## rhombohedral Ti₃AgCuTeP₆O₂₄ (R3, No. 146)
GGA-PBEsol results
remark: doubtful: the cell and its end members may not have kept one structure
mixing energy relative to Cu₂Ti₃TeP₆O₂₄ and Ag₂Ti₃TeP₆O₂₄ in the R3 structure: 5.581 meV per atom